InZnTi2 (space group Fm-3m)
functional: r2SCAN
remark: the magnetic order is undecided
site magnetic moment (max.): 0.40 Bohr magnetons
μ0M: 0.16 T
abs(P(EF)): 53 %
ferromagnetic stabilization energy relative to the lowest competing magnetic order: 4 meV per magnetic atom